Calculated properties

With DFT (r2SCAN), we obtain for zincblende Ge$_{0.5}$Si$_{0.5}$ a volume of 21.3 A^3/atom.
Calculations on ordered Mg$_{0.5}$Cd$_{0.5}$Fe$_{2}$O$_{4}$ (R3m, rhombohedral) with r²SCAN+U yield a net spin moment of 0.71 μ_B/atom.
With r²SCAN+rVV10, we obtain for Ag2MgSnSe4 (I-42m) a volume of 27.0 A^3/atom.
With DFT (r2SCAN), we obtain for RaAlSi$_{5}$O$_{2}$N$_{7}$ (P1, triclinic) an elastic shear modulus of 99 GPa and an E of 249 GPa.
With DFT (r2SCAN), we obtain for MnFe$_{4}$Ga(10$\bar{1}$) surface (P$\bar{1}$, triclinic) a surface energy per unit area of 1.92 J/m^2.
With r²SCAN+rVV10, we obtain for CdMnTe$_{2}$ (R3m, rhombohedral) a formation energy from the elements of -0.52 eV per atom.
Calculations on LiMgVO$_{4}$ (Cmcm, orthorhombic) with DFT (r2SCAN) yield a net spin moment of 0.00 μ_B/atom.
Measurements on Sc2O3 (Ia-3) find a formation enthalpy of -1905 kJ/mol. Calculations on cubic Sc$_{2}$O$_{3}$ (Ia$\bar{3}$, cubic) (spin-restricted) with DFT (r2SCAN) yield a formation energy from the elements of -3.86 eV per atom.
With G₀W₀@HSE06, we obtain for Cd4TeSe3 (Pmm2) a lowest direct HSE06+G0W0 bandgap of 1.68 eV and a minimum direct gap minus fundamental gap (G0W0 on HSE06) of 0.00 eV.
Calculations on KNa$_{2}$FeO$_{3}$ (Pnma, orthorhombic) with r²SCAN+U yield a mass per unit volume of 3.05 g/cm³ and a decomposition energy (negative if stable) of -10 meV/atom.
With DFT (r2SCAN), we obtain for Zn$_{2}$Sn$_{2}$Sb$_{3}$N(31$\bar{1}$) surface (C2, monoclinic) a surface energy per unit area of 0.43 J/m^2.
Calculations on Ti3B4 (Immm) with DFT (r2SCAN) yield an elastic shear modulus of 226.5 GPa and an E of 513 GPa.
With r²SCAN with independent particles and HSE06's gap, where absorption reaches 1 per μm, we obtain for CaZnOS (P6$_{3}$mc, hexagonal) (gap: HSE06, wavelength: 589, thickness: 500) an absorption onset (α = 1 μm⁻¹) of 4.07 eV.
Experiment gives RhSbAs (P21/c) a density of 8.55 g/cm³ (arsenopyrite, 298 K). With r²SCAN+rVV10, we obtain for RhSbAs (P2$_{1}$/c, monoclinic) a mass per unit volume of 8.50 g/cm³, a decomposition energy (negative if stable) of -25 meV/atom and a cohesive energy of the solid of 4.46 eV per atom.
Calculations on InSiTe$_{3}$ (P$\bar{3}$1m, trigonal) with G₀W₀@r²SCAN, before the exciton yield a theoretical fundamental gap from G0W0 without electron–hole interaction of 1.07 eV.
With DFT (r2SCAN), we obtain for Al$_{2}$Te$_{3}$ (Cc, monoclinic) a volume of 32.7 A^3/atom.